[Boltzmann transport with scattering in proportion to the density of states (r2SCAN's bands fitted to HSE06's, with spin-orbit coupling)] LaScPd2BiSb [P-4m2], temperature: 300, bands: hse06: S (undoped, T = 300 K, τ⁻¹ ∝ DOS) = 235 μV/K
[scattering in proportion to the density of states in r2SCAN with spin-orbit coupling] AgCuHgSnTe4 [I-4], temperature: 300: S (undoped, T = 300 K, τ⁻¹ ∝ DOS) = -56 μV/K
[Boltzmann transport with scattering in proportion to the density of states (r2SCAN's bands fitted to HSE06's, with spin-orbit coupling)] cubic Mg3PbO [Pm-3m], temperature: 300, bands: hse06: S (undoped, T = 300 K, τ⁻¹ ∝ DOS) = -1 μV/K